{"formula": "reactant complex of the gas-phase reaction HfCpCl3 + SiF(OH)(OSiH3)2 → Hf(OSiF(OSiH3)2)CpCl2 + HCl", "case": "singlet; second reactant: a molecular model of a silanol beside a fluoride; surface modeled: silica", "xc": "r2SCAN-D4//ωB97X-D3(BJ)", "remark": "not checked against measurements", "enthalpy at 298 K relative to the separated reactants [kJ/mol]": -49.5}
{"formula": "the product complex of the gas-phase protolysis InF3 + HI → InF2I + HF", "case": "singlet", "xc": "r2SCAN-D4//ωB97X-D3(BJ)", "remark": "not checked against measurements", "enthalpy at 298 K relative to the separated reactants [kJ/mol]": -155.3}
{"formula": "intermediate formed en route from SiH3N(CH3)2 and SiHCl3 to SiH3SiCl3 and HN(CH3)2 in the gas phase", "case": "singlet state, with the old Si-N and the new H-N as its only reacting bonds", "xc": "r2SCAN-D4//ωB97X-D3(BJ)", "remark": "not checked against measurements", "enthalpy at 298 K relative to the separated reactants [kJ/mol]": 92.8}
{"formula": "post-reaction complex of the silylation MoF5 + SiH4 → Mo(SiH3)F4 + HF in the gas phase", "case": "spin-1/2 state", "xc": "ωB97M-V//ωB97X-D3(BJ)", "remark": "not checked against measurements", "enthalpy at 298 K relative to the separated reactants [kJ/mol]": 39.1}
{"formula": "intermediate local minimum on the potential energy surface of the gas-phase protolysis IrF6 + HI → IrF5I + HF", "case": "quartet, whose only reacting bonds are the old Ir-F and the new H-F", "xc": "PBE0-D3(BJ)//ωB97X-D3(BJ)", "remark": "not checked against measurements; strong spin-orbit coupling is left out", "enthalpy at 298 K relative to the separated reactants [kJ/mol]": -44.5}
{"formula": "gas-phase Mo(CO)5···Si(OH)(OSiH3)3 prereaction complex leading to MoH(OSi(OSiH3)3)(CO)5", "case": "singlet; second reactant: a molecular model of a lone silanol; surface modeled: silica", "xc": "PBE0-D3(BJ)//ωB97X-D3(BJ)", "remark": "not checked against measurements", "enthalpy at 298 K relative to the separated reactants [kJ/mol]": -91.9}
{"formula": "the reactant complex of the gas-phase reaction Si(CH3)2(N(CH3)2)2 + SiF(OH)(OSiH3)2 → Si(CH3)2(N(CH3)2)(OSiF(OSiH3)2) + HN(CH3)2", "case": "singlet; second reactant: a molecular model of a silanol beside a fluoride; surface modeled: silica", "xc": "PW6B95-D3(BJ)//ωB97X-D3(BJ)", "remark": "not checked against measurements", "enthalpy at 298 K relative to the separated reactants [kJ/mol]": -48.1}
{"formula": "the reactant complex of the gas-phase oxidative addition Rh(acac) + NH3 → RhH(acac)(NH2)", "case": "triplet; acac: acetylacetonate", "xc": "PBE0-D3(BJ)//ωB97X-D3(BJ)", "remark": "not checked against measurements; a ground state's spin is unsure", "enthalpy at 298 K relative to the separated reactants [kJ/mol]": -109.1}
{"formula": "intermediate minimum on the potential energy surface for the gas-phase ligand exchange ZrF4 + BH3 → ZrHF3 + BH2F", "case": "spin multiplicity 1, containing both the breaking and the forming bonds", "xc": "ωB97M-V//ωB97X-D3(BJ)", "remark": "not checked against measurements", "enthalpy at 298 K relative to the separated reactants [kJ/mol]": -63.2}
{"formula": "intermediate minimum on the potential energy surface for the gas-phase ligand exchange AlH(CH3)2 + Zn(C2H5)2 → Al(C2H5)(CH3)2 + ZnH(C2H5)", "case": "spin multiplicity 1, containing both the breaking and the forming bonds", "xc": "PW6B95-D3(BJ)//ωB97X-D3(BJ)", "remark": "not checked against measurements", "enthalpy at 298 K relative to the separated reactants [kJ/mol]": -89.7}
{"formula": "the reactant complex of the gas-phase insertion TiF4 + SiCl2 → Ti(SiCl2F)F3", "case": "singlet", "xc": "PBE0-D3(BJ)//ωB97X-D3(BJ)", "remark": "not checked against measurements", "enthalpy at 298 K relative to the separated reactants [kJ/mol]": -35.5}
{"formula": "the reactant complex of the gas-phase oxidative addition CuI + SiH2Cl2 → Cu(SiH2Cl)ClI", "case": "singlet", "xc": "r2SCAN-D4//ωB97X-D3(BJ)", "remark": "not checked against measurements", "enthalpy at 298 K relative to the separated reactants [kJ/mol]": -95.5}
{"formula": "intermediate of the gas-phase reaction MoO2Br2 + SiH3OSiOSiH3 → MoO2(SiBr(OSiH3)2)Br", "case": "singlet, with both the old and the new bonds; second reactant: a molecular model of a twofold Si, which is a silylene; surface modeled: silica", "xc": "r2SCAN-D4//ωB97X-D3(BJ)", "remark": "not checked against measurements", "enthalpy at 298 K relative to the separated reactants [kJ/mol]": -115.1}
{"formula": "intermediate minimum on the potential energy surface for the gas-phase ligand exchange ZrF4 + AlH(CH3)2 → ZrHF3 + Al(CH3)2F", "case": "spin multiplicity 1, containing both the breaking and the forming bonds", "xc": "PW6B95-D3(BJ)//ωB97X-D3(BJ)", "remark": "not checked against measurements", "enthalpy at 298 K relative to the separated reactants [kJ/mol]": -118.3}
{"formula": "reactant complex of the gas-phase oxidative addition Ir(acac)(cod) + HCl → IrH(acac)(cod)Cl", "case": "singlet; acac: acetylacetonate, cod: 1,5-cyclooctadiene", "xc": "PW6B95-D3(BJ)//ωB97X-D3(BJ)", "remark": "not checked against measurements", "enthalpy at 298 K relative to the separated reactants [kJ/mol]": -33.0}
{"formula": "reactant complex of the gas-phase reaction Hf(CH3CH(CH3)O)4 + SiH3OH → Hf(CH3CH(CH3)O)3(OSiH3) + CH3CH(CH3)OH", "case": "singlet; second reactant: a molecular model of a lone silanol, in its smallest model; surface modeled: silica", "xc": "PW6B95-D3(BJ)//ωB97X-D3(BJ)", "remark": "not checked against measurements", "enthalpy at 298 K relative to the separated reactants [kJ/mol]": -68.3}
{"formula": "reactant complex of the gas-phase oxidative addition Ru(chd)(CO)2 + HI → RuH(chd)I(CO)2", "case": "singlet; chd: 1,3-cyclohexadiene", "xc": "r2SCAN-D4//ωB97X-D3(BJ)", "remark": "not checked against measurements", "enthalpy at 298 K relative to the separated reactants [kJ/mol]": -60.8}
{"formula": "reactant complex of the gas-phase ligand exchange Pt(MeCp)(CH3)3 + BCl3 → Pt(MeCp)(CH3)2Cl + BCl2CH3", "case": "multiplicity: singlet", "xc": "ωB97M-V//ωB97X-D3(BJ)", "remark": "not checked against measurements", "enthalpy at 298 K relative to the separated reactants [kJ/mol]": -52.5}
{"formula": "product complex of the vapor-phase ligand redistribution GaF3 + Si2H6 → GaHF2 + SiH3SiH2F", "case": "multiplicity: singlet", "xc": "r2SCAN-D4//ωB97X-D3(BJ)", "remark": "not checked against measurements", "enthalpy at 298 K relative to the separated reactants [kJ/mol]": -120.4}
{"formula": "the reactant complex of the gas-phase abstraction RhCl(PF3)2 + SiH3 → Rh(PF3)2 + SiH3Cl", "case": "doublet", "xc": "r2SCAN-D4//ωB97X-D3(BJ)", "remark": "not checked against measurements", "enthalpy at 298 K relative to the separated reactants [kJ/mol]": -178.8}
{"formula": "reactant-side complex (gas-phase ligand exchange, Al(CH3)2Cl + SiH2Cl2 → AlH(CH3)Cl + SiHCl2CH3)", "case": "multiplicity: singlet", "xc": "PBE0-D3(BJ)//ωB97X-D3(BJ)", "remark": "not checked against measurements", "enthalpy at 298 K relative to the separated reactants [kJ/mol]": -33.4}
{"formula": "product complex of the gas-phase ligand exchange AlH(CH3)2 + AlH3 → AlH2(CH3) + AlH2(CH3)", "case": "multiplicity: singlet", "xc": "PW6B95-D3(BJ)//ωB97X-D3(BJ)", "remark": "not checked against measurements", "enthalpy at 298 K relative to the separated reactants [kJ/mol]": -151.1}
{"formula": "reactant-side complex along the gas-phase abstraction path from PtCl2(CO)2 + CH3 to PtCl(CO)2 + CH3Cl", "case": "spin-1/2 state", "xc": "ωB97M-V//ωB97X-D3(BJ)", "remark": "not checked against measurements; strong spin-orbit coupling is left out", "enthalpy at 298 K relative to the separated reactants [kJ/mol]": -24.1}
{"formula": "reactant-side complex (gas-phase protolysis, SnCl4 + N2H4 → Sn(NH2NH)Cl3 + HCl)", "case": "multiplicity: singlet", "xc": "ωB97M-V//ωB97X-D3(BJ)", "remark": "not checked against measurements", "enthalpy at 298 K relative to the separated reactants [kJ/mol]": -74.0}